* Ca3Bi2O (space group Cmcm): HSE06 with spin-orbit coupling calculated band gap 0.00 eV
* NaMgBO3 (space group C2/c): r²SCAN energy of formation -2.62 eV per atom
* Li2HfWO6 (space group R3): r²SCAN density 7.39 g/cm³, energy above competing phases 41 meV/atom, cohesive energy 6.25 eV/atom
* Zr2Mo2C3 (space group R-3m): r²SCAN net moment 0.00 μB per atom